DFT results

| crystal | space group | system | functional | remark | result |
|---|---|---|---|---|---|
| La₄Rh₃ | I4̄3d, No. 220 | r2SCAN-relaxed structure | r2SCAN+SOC + Boltzmann transport with a constant relaxation time | the same calculation in r2SCAN missed its lab check on Hall coefficients for a constant mean free path | ordinary weak-field Hall coefficient at 295 K (negative if electron-like) -0.097 ×10⁻¹⁰ m³/C |
| dissociation of adsorbed CH₃CH₂CH₂ into adsorbed CH₃CH₂CH and H on Ni(111) | - | - | r2SCAN+rVV10//rev-vdW-DF2 | not checked against measurements | reaction energy (each species adsorbed separately) -0.18 eV |
| amorphous Si3N4 with 4.3 NH2 and 4.3 NH per nm² | - | reaction N-H* + MoCl5 → N-MoCl4* + HCl at a full inhibitor layer of 1,2,4-triazole (bound by triazole + NH2* → C2H2N3* + NH3; 3.4 per nm²), 1.16 nm² cell | r2SCAN+rVV10 | one patch of a glass that a learned potential made; the slab has a lower form | Bader charge of the reacting N atom at the transition state -1.93 e; Bader charge of the reacting H atom at the transition state 0.41 e; Bader charge of the reacting Mo atom at the transition state 2.10 e; Bader charge of the reacting Cl atom at the transition state -0.50 e |
| amorphous SiCN:H dielectric whose H atomic fraction is 21% (represented by Si₄₆N₃₂C₂₆H₂₈) | - | reaction Si-N + H2O → Si-OH + H-N of one molecule with one Si-N bond, representative scissile bond of 1.79 Å, attacked Si center 4-fold coordinated by N, departing N 3-fold by Si, angled 115° and 124° from that bond | r2SCAN+rVV10 | barely checked against measurements; the glass is a bond-switching model; this glass's gap and easiest reactions may be those of defects; probably about 0.2 eV too low, to judge by coupled cluster on molecules | transition-state energy (relative to the free gas and the empty glass) 1.82 eV |
| CHCHC(ads) → CCHC(ads) + H(ads) on Al-terminated Al₃Ta(110) | - | - | harmonic transition-state theory on rev-vdW-DF2 | this method missed its lab check on barriers; a much lower path may exist | log10 of the forward rate constant in s⁻¹ (200 °C) 0.1; log10 of the forward rate constant in s⁻¹ (300 °C) 2.4; log10 of the forward rate constant in s⁻¹ (400 °C) 4.0; log10 of the backward rate constant in s⁻¹ (300 °C, per site at unit coverages) 7.3 |
| initially bare Al(110), after adsorbing 26.7 O per nm² | - | 0.90 nm² cell | RPBE//r2SCAN+rVV10 | a rebuilt layer, which a real surface needn't reach; r2SCAN+rVV10 missed its lab check on level shifts | work function 4.43 eV; change in work function from the unmodified surface 0.40 eV |
| the reaction Ir(CH2CHCH2)3* → Ir(CH2CHCH2)2(CH2CHCH)* + H* on Ir(211) | - | - | r2SCAN+rVV10//rev-vdW-DF2 | this method puts whole depositions too far uphill | reaction energy (each species adsorbed separately) -0.82 eV |
| polar Pca2₁ phase of HfO₂ with 6.25 cat.% Ti | - | in-plane lattice fixed to the polar phase's (111) plane at -1% biaxial strain, most stable orientation of this phase, one Hf₃₀Ti₂O₆₄ special quasirandom structure | LDA | not checked against measurements | shortest edge of the pseudocubic cell 4.937 Å; middle edge of the pseudocubic cell 4.963 Å; longest edge of the pseudocubic cell 5.148 Å |
| amorphous indium-zinc oxide (1:5 In:Zn) | - | O atom (bonded to 1 In and 3 Zn; 3.60 Å from the defect) at an O vacancy (charge +2; the missing O was bonded to 2 In and 2 Zn; nearest metals In at 1.8 Å, Zn at 2.2 Å, Zn at 2.5 Å, In at 2.9 Å and Zn at 3.2 Å) | r²SCAN | not checked against measurements; a learned potential made the glass; without the cell's charged background, about 0.2 eV higher per unit of positive charge; with the core hole its sign may differ | initial-state O 1s binding-energy shift (relative to its element's mean in the defect-free film) -0.59 eV; initial-state O 1s binding-energy shift (relative to the same atom without the defect) 0.02 eV |
| gaseous ReF4 | - | name: rhenium tetrafluoride | ωB97M-V//ωB97X-D3(BJ) | the doublet is spin-contaminated, so the true gap may differ much | electronic energy of the doublet relative to the quartet 0.21 eV |
| InGaZnO4 | P2/m | vacancy of Zn, with its cations ordered, net spin 1 μB at charge +1 and 0 μB at charge 0 | r²SCAN | one charge is never the lowest (negative U); such values missed their lab check | effective phonon energy (charge +1, along the +1/0 configuration coordinate) 23 meV; relaxation energy (charge 0, from the geometry of charge +1) 1.28 eV; Huang Rhys factor (charge 0, from the geometry of charge +1) 41; effective phonon energy (charge 0, along the +1/0 configuration coordinate) 27 meV |
| the gas-phase dissociation ZnMe(OH)⁻ → Zn(OH) + CH3⁻ | - | - | ωB97M-V//ωB97X-D3(BJ) | not checked against measurements; more diffuse functions might bind the anion more; the ion is at best metastable | dissociation energy at 0 K 2.95 eV |
| oxygen vacancy in 1:4:1 amorphous In-Ga-Zn oxide (In:Ga:Zn cation ratio) | - | 174-atom cell, configuration 3 | r²SCAN | a learned potential made the glass; not checked against measurements | mean energy over all O sites, relative to the most stable form found (charge +2, each only locally relaxed) 1.73 eV; standard deviation of the energy over all O sites (charge +2, each only locally relaxed) 0.76 eV |
| hydroxylated monoclinic ZrO₂(1̄11) slab carrying 4.5 bridging OH groups per square nanometer | - | band of the O-H stretch of weakly hydrogen-bonded OH bonded to two Zr (one mode per cell) at the reacting site after the step O-H* + MoO2Cl2 → O-MoO2Cl* + HCl, supercell cross-section 1.3 nm² | GGA-PBEsol | the product may have lower forms | mean length of the stretching bonds 0.982 Å |
| O-covered Mo(110) (0.50 ML, threefold sites, 2×1) | - | Si atom (bonded to H and 3 C) of intact adsorbed SiHMe3, adsorbate coverage of 0.89 per nm² | RPBE ΔSCF on r2SCAN+rVV10 geometries | not checked against measurements; at best metastable, as a reacted form is lower | core-level Si 2p3/2 binding-energy shift (relative to Si bonded to H and 3 C in gaseous SiHMe3, after adding the adsorbate-free surface's work function) -0.77 eV |
| a single Ru adatom at a B step (with a triangular microfacet), with Cu in every third site of its edge, of Ru(0001) | - | - | GGA-PBEsol | the same calculation in r2SCAN+rVV10 missed its lab check on metal adatoms; functionals disagree on its spin; the added element's arrangement is assumed | adsorption energy at the step's foot, from the free atom (negative if bound) -6.815 eV |
| wurtzite-structure AlN containing 12.5 at.% magnesium and 12.5 at.% silicon relative to total cations | - | 0 GPa, Al₃₆Mg₆Si₆N₄₈ quasirandom supercell, single configuration | r2SCAN+rVV10 | - | static permittivity perpendicular to c (at fixed strain) 8.05; static permittivity along c (at fixed strain) 9.37 |
| scission of CH₃NCH₂* into CH₃NCH* and H* on Si-terminated MnP-type RhSi(011) (cell axes ordered b < a < c) | - | - | rev-vdW-DF2 | - | C-H distance in the transition state (breaking bond) 1.49 Å; magnitude of the transition state's imaginary frequency (rigid slab) 935 cm-1; net Bader charge on the adsorbate in the transition state -0.99 e; zero-point correction to the forward barrier -0.15 eV |
| ruthenium aluminide | Pm3̄m, No. 221 | O atoms randomly occupying interstitial sites, defect-to-lattice-site ratio 6.1:100, frozen ions, orientationally averaged | PBEsol + Kubo-Greenwood | not checked against measurements | residual resistivity 43.3 μΩ cm; residual resistivity per defect concentration 7.1 μΩ cm per % of sites |
| rock-salt LaS | Fm-3m | r2SCAN structure | LAK + Boltzmann transport with a constant mean free path | not checked against measurements; without dispersion, so weakly bound layers or chains may lie too far apart | transverse orbital magnetoresistance Δρ/ρ (averaged over three axes, with field times mean free path at 100 T nm) 0.14 %; transverse orbital magnetoresistance Δρ/ρ (averaged over three axes, with field times mean free path at 1000 T nm) 4.1 %; longitudinal orbital magnetoresistance Δρ/ρ (averaged over three axes, with field times mean free path at 100 T nm) 0.11 %; longitudinal orbital magnetoresistance Δρ/ρ (averaged over three axes, with field times mean free path at 1000 T nm) 1.8 % |
| the gas-phase dissociative ionization e⁻ + MoCl2(PMe3)2 → MoCl2(PMe3)⁺ + PMe3 + 2 e⁻ | - | - | r2SCAN-D4//ωB97X-D3(BJ) | not checked against measurements; a ground state's spin is unsure | thermochemical threshold energy at 0 K 8.12 eV |
| amorphous In-Ga-Zn-O (In:Ga:Zn = 1:2:1) | - | O atom (bonded to 2 Ga and 1 Zn; 3.73 Å from the defect) at an O vacancy (charge +2; the missing O was bonded to 2 Ga and 1 Zn; nearest metals Zn at 2.2 Å, Ga at 2.3 Å, Ga at 2.6 Å, Zn at 3.3 Å and Zn at 3.5 Å) | LAK on r2SCAN geometries | such values missed their lab check; a learned potential made the glass | quadrupole coupling C_Q of ¹⁷O 5.66 MHz |
| gaseous SiMe3(CF3) | - | name: trimethyl(trifluoromethyl)silane | ωB97M-V without VV10//ωB97X-D3(BJ) | - | dipole moment 3.16 D |
| sinoite (disilicon dinitride oxide) | - | Hᵢ-C_N associate, charge -1, spin 1/2, about C1 symmetry, nucleus: N with 3 Si at 1.68 to 1.74 Å, 2.27 Å from the atom with the most spin | HSE | this charge is never the stable one | isotropic ¹⁴N hyperfine coupling a 7.82 MHz; axial ¹⁴N hyperfine coupling b (A∥ = a + 2b) 1.65 MHz; quadrupole coupling eQVzz/h of ¹⁴N -1.88 MHz; field-gradient asymmetry η 0.24; net spin on the atom (in its Voronoi cell) 0.030 electrons; net s spin on the atom (in its PAW sphere) 0.003 electrons |